Calculated properties

Crystal & Symmetry & Functional & Volume [Å3/atom] \\
\hline
AgPSe & Pnma & r2SCAN meta-GGA & 23 \\